Computed values

[r²SCAN+rVV10] C5H16ClN2O4PPd (space group P-1): distance to the next valence band = 0.49 eV
[r2SCAN] NiCu8Zn3 (space group Pm): mean Bader basin volume (Ni) = 11.8 Å³, mean Bader basin volume (Cu) = 11.8 Å³, mean Bader basin volume (Zn) = 11.9 Å³
[r2SCAN] BaMg2Pt (space group Cmcm) (remark: metallic, and in good metals electrons carry most of the heat): bulk over shear modulus = 1.81, longitudinal sound speed = 3.35 km/s, transverse sound speed = 1.89 km/s, mean sound speed = 2.10 km/s, Debye temperature = 209 K, minimum lattice thermal conductivity = 0.44 W/(m K)
[r²SCAN+rVV10] C18H18Cl2N2 (space group P21/c): volume = 9.8 Å³/atom
[r²SCAN shifted to the HSE06 gap] SnTcF6 (space group R-3): refractive index at long wavelengths = 1.74, electronic permittivity = 3.02, refractive index at 589 nm = 1.78, birefringence at long wavelengths = 0.037, birefringence at 589 nm = 0.043, Abbe number = 21
[r2SCAN] Nd3CuSnS7 (space group P63): mean Bader charge (Nd) = 1.98 e, mean Bader charge (Cu) = 0.39 e, mean Bader charge (Sn) = 1.61 e, mean Bader charge (S) = -1.13 e
[HSE06] Rb2Ca2SbP (space group P4mm): calculated least direct gap = 2.22 eV, calculated band gap with spin-orbit coupling = 2.04 eV, calculated least direct gap with spin-orbit coupling = 2.06 eV
[r2SCAN] Ta10Ga6C (space group P-31m): volume = 15.8 Å³/atom
[r2SCAN] YZr2Cu6 (space group P6/mmm): reflectance (450 nm) = 47 %, reflectance (550 nm) = 60 %, reflectance (633 nm) = 73 %, reflectance (650 nm) = 73 %
[r²SCAN+rVV10] Cs3Sc2PaSe6 (space group C2/m): sizes of spin moments (with spin-orbit coupling, Pa) = 0.95 μB
[HSE06] Ca3CdN (space group Pm-3m): calculated band gap = 0.47 eV
[r2SCAN] Na2PrDyO4 (space group I-4m2): volume = 14.7 Å³/atom
[r2SCAN] Zr4InGeC2 (space group P-6m2): mean Bader basin volume (Zr) = 14.1 Å³, mean Bader basin volume (In) = 29.2 Å³, mean Bader basin volume (Ge) = 24.8 Å³, mean Bader basin volume (C) = 14.8 Å³
[r2SCAN] Ti4CoGa (space group P4/mcc): electrons per atom (filled shells, Ti 3d) = 2.9, band centre from the Fermi level (filled shells, Ti 3d) = -1.28 eV, electrons per atom (filled shells, Co 3d) = 7.9, band centre from the Fermi level (filled shells, Co 3d) = -2.32 eV, electrons per atom (filled shells, Ga 4s) = 1.1, band centre from the Fermi level (filled shells, Ga 4s) = -6.67 eV
[r2SCAN] BaCaAuZn (space group Amm2): mean Bader basin volume (Ba) = 31.9 Å³, mean Bader basin volume (Ca) = 18.3 Å³, mean Bader basin volume (Au) = 41.0 Å³, mean Bader basin volume (Zn) = 31.1 Å³
[r2SCAN] Y2Ir2Sn (space group Immm): electrons per atom (filled shells, Y 4d) = 2.0, band centre from the Fermi level (filled shells, Y 4d) = -2.68 eV, electrons per atom (filled shells, Ir 5d) = 8.1, band centre from the Fermi level (filled shells, Ir 5d) = -2.74 eV, electrons per atom (filled shells, Sn 5s) = 1.3, band centre from the Fermi level (filled shells, Sn 5s) = -8.30 eV